According to ωB97M-V//ωB97X-D3(BJ), the gas-phase dissociative electron attachment e⁻ + WCl5(OMe2) → WCl5⁻ + Me2O (remark: not checked against measurements) has a 0 K thermochemical limit for the reaction of -2.73 eV.
At the r2SCAN-D4//ωB97X-D3(BJ) level, the gas-phase DEA reaction SiOF(OH) + e⁻ → SiF(OH)⁻ + O (remark: not checked against measurements) shows a 0 K thermochemical limit for the reaction of 5.52 eV.
According to ωB97M-V//ωB97X-D3(BJ), the gas-phase ion-pair formation e⁻ + dmbd → CH3C(CH2)C(CH2)2⁺ + H⁻ + e⁻ (parent molecule: 2,3-dimethyl-1,3-butadiene) (remark: not checked against measurements) has a 0 K thermochemical limit for the reaction of 10.79 eV.
At the B2GP-PLYP-D3(BJ)//ωB97X-D3(BJ) level, the gas-phase dissociative ionization e⁻ + Zn(EtCp)2 → Zn(EtCp) + EtCp⁺ + 2 e⁻ (remark: not checked against measurements; a ground state's spin is unsure) shows a 0 K thermochemical limit for the reaction of 10.41 eV.
At the ωB97M-V//ωB97X-D3(BJ) level, electron-impact ion-pair formation from gas-phase TiCl3(O2CH) yielding TiCl3⁻ and rearranged O2CH⁺ (remark: not checked against measurements; far from the other functionals) shows a 0 K thermochemical limit for the reaction of 9.08 eV.
At the PBE0-D3(BJ)//ωB97X-D3(BJ) level, the gas-phase dissociative electron attachment e⁻ + IrCp(OH2) → Ir(OH2) + Cp⁻ (remark: not checked against measurements; includes a large, rough spin-orbit shift; a ground state's spin is unsure) shows a 0 K thermochemical limit for the reaction of 1.76 eV.
At the PBE0-D3(BJ)//ωB97X-D3(BJ) level, the gas-phase reaction e + TiF2(OH)2 → OH⁺ + TiF2(OH) + 2e (remark: not checked against measurements) shows a 0 K thermochemical limit for the reaction of 17.37 eV.
According to r2SCAN-D4//ωB97X-D3(BJ), F⁺ fragment ion production via e⁻ + CF3CH2CHF2 → CHF2CH2CF2 + F⁺ + 2e⁻ in the gas phase (parent molecule: 1,1,1,3,3-pentafluoropropane) has a 0 K thermochemical limit for the reaction of 22.76 eV.
According to PBE0-D3(BJ)//ωB97X-D3(BJ), the gas-phase dissociative ionization e⁻ + AlHBr2 → AlHBr⁺ + Br + 2 e⁻ (remark: not checked against measurements) has a 0 K thermochemical limit for the reaction of 11.64 eV.
According to ωB97M-V//ωB97X-D3(BJ), the gas-phase ion-pair formation e⁻ + AsOBr → AsBr⁺ + O⁻ + e⁻ (remark: not checked against measurements) has a 0 K thermochemical limit for the reaction of 12.28 eV.
According to B2GP-PLYP-D3(BJ)//ωB97X-D3(BJ), the gas-phase dissociative ionization e⁻ + Si(vinyl)F2 → Si(vinyl)F⁺ + F + 2 e⁻ (remark: not checked against measurements) has a 0 K thermochemical limit for the reaction of 13.68 eV.
At the r2SCAN-D4//ωB97X-D3(BJ) level, the gas-phase dissociative ionization e⁻ + GaH(PH3) → GaH⁺ + PH3 + 2 e⁻ (remark: not checked against measurements) shows a 0 K thermochemical limit for the reaction of 8.66 eV.
At the r2SCAN-D4//ωB97X-D3(BJ) level, the gas-phase ion-pair formation e⁻ + Ni(dmap)2 → Ni(dmap)⁻ + dmap⁺ (rearranged) + e⁻ (dmap: 1-dimethylamino-2-propoxo) (remark: not checked against measurements; a ground state's spin is unsure) shows a 0 K thermochemical limit for the reaction of 9.15 eV.
According to r2SCAN-D4//ωB97X-D3(BJ), the gas-phase dissociative electron attachment e⁻ + Htfac → CH3C(O)CHC(CF2)OH⁻ + F (parent molecule: trifluoroacetylacetone (enol)) (remark: not checked against measurements) has a 0 K thermochemical limit for the reaction of 2.84 eV.
At the B2GP-PLYP-D3(BJ)//ωB97X-D3(BJ) level, the gas-phase DEA reaction SiH3I + e⁻ → SiH2I⁻ + H (remark: not checked against measurements) shows a 0 K thermochemical limit for the reaction of 1.65 eV.
According to ωB97M-V//ωB97X-D3(BJ), Cl⁺ fragment ion production via e⁻ + ZrCl4(AsH3) → ZrCl3(AsH3) + Cl⁺ + 2e⁻ in the gas phase (remark: not checked against measurements) has a 0 K thermochemical limit for the reaction of 17.68 eV.
According to PBE0-D3(BJ)//ωB97X-D3(BJ), the gas-phase electron-impact dissociative ionization AlF + e⁻ → Al⁺ + F + 2e⁻ (remark: not checked against measurements) has a 0 K thermochemical limit for the reaction of 12.79 eV.
At the ωB97M-V//ωB97X-D3(BJ) level, the electron-induced heterolytic cleavage InHI → InI⁺ + H⁻ in the gas phase (remark: not checked against measurements) shows a 0 K thermochemical limit for the reaction of 8.90 eV.
According to PBE0-D3(BJ)//ωB97X-D3(BJ), the gas-phase dissociative ionization e⁻ + RhCp(CNMe) → Rh(CNMe)⁺ + Cp + 2 e⁻ (CNMe: methyl isocyanide) (remark: not checked against measurements; a ground state's spin is unsure) has a 0 K thermochemical limit for the reaction of 9.44 eV.
According to CCSD(T)//ωB97X-D3(BJ), the gas-phase dissociative electron attachment e⁻ + YHEt2 → YEt2⁻ (rearranged) + H (remark: not checked against measurements) has a 0 K thermochemical limit for the reaction of 2.12 eV.
According to PBE0-D3(BJ)//ωB97X-D3(BJ), the gas-phase ion-pair formation e⁻ + Mo(C2H4)(CO)3 → Mo(CO)3⁻ + C2H4⁺ + e⁻ (remark: not checked against measurements) has a 0 K thermochemical limit for the reaction of 10.27 eV.
At the PBE0-D3(BJ)//ωB97X-D3(BJ) level, the gas-phase dissociative ionization e⁻ + Mo(EtCp)(CO)2(NO) → Mo(CO)2(NO) + EtCp⁺ + 2 e⁻ (remark: not checked against measurements; the double hybrid and the other functionals disagree; a ground state's spin is unsure) shows a 0 K thermochemical limit for the reaction of 12.75 eV.
At the PBE0-D3(BJ)//ωB97X-D3(BJ) level, the gas-phase dissociative ionization e⁻ + In(O)Me → InMe⁺ + O + 2 e⁻ (remark: not checked against measurements) shows a 0 K thermochemical limit for the reaction of 10.58 eV.
At the B2GP-PLYP-D3(BJ)//ωB97X-D3(BJ) level, the gas-phase DEA reaction WBr6 + e⁻ → WBr5⁻ + Br (remark: not checked against measurements) shows a 0 K thermochemical limit for the reaction of -1.59 eV.
According to B2GP-PLYP-D3(BJ)//ωB97X-D3(BJ), the gas-phase dissociative electron attachment e⁻ + Mo(EtCp)(CO) → Mo(CO)⁻ + EtCp (remark: not checked against measurements; spin-contaminated; a ground state's spin is unsure) has a 0 K thermochemical limit for the reaction of 3.83 eV.
According to PBE0-D3(BJ)//ωB97X-D3(BJ), the gas-phase dissociative electron attachment e⁻ + La(iPrCp)3 → La(iPrCp)2 + iPrCp⁻ (remark: not checked against measurements) has a 0 K thermochemical limit for the reaction of 2.48 eV.
According to ωB97M-V//ωB97X-D3(BJ), the gas-phase dissociative electron attachment e⁻ + Fe(dmbd) → Fe⁻ + dmbd (dmbd: 2,3-dimethylbutadiene) (remark: not checked against measurements) has a 0 K thermochemical limit for the reaction of 0.55 eV.
According to CCSD(T)//ωB97X-D3(BJ), the gas-phase dissociative ionization e⁻ + RuCl2(OH) → RuCl(OH) + Cl⁺ + 2 e⁻ (remark: not checked against measurements; a ground state's spin is unsure) has a 0 K thermochemical limit for the reaction of 15.48 eV.
According to r2SCAN-D4//ωB97X-D3(BJ), electron-impact polar dissociation of LuF gas to F⁻ + Lu⁺ (remark: not checked against measurements) has a 0 K thermochemical limit for the reaction of 9.81 eV.
At the ωB97M-V//ωB97X-D3(BJ) level, the gas-phase dissociative electron attachment e⁻ + AlBr3(NHMe2) → AlBr2(NHMe2) + Br⁻ (remark: not checked against measurements) shows a 0 K thermochemical limit for the reaction of 1.42 eV.
At the CCSD(T)//ωB97X-D3(BJ) level, F⁺ fragment ion production via e⁻ + RuF(NH2) → Ru(NH2) + F⁺ + 2e⁻ in the gas phase (remark: not checked against measurements) shows a 0 K thermochemical limit for the reaction of 22.45 eV.
According to B2GP-PLYP-D3(BJ)//ωB97X-D3(BJ), the electron-induced heterolytic cleavage TiF3(NH3) → TiF2(NH3)⁺ + F⁻ in the gas phase (remark: not checked against measurements) has a 0 K thermochemical limit for the reaction of 9.21 eV.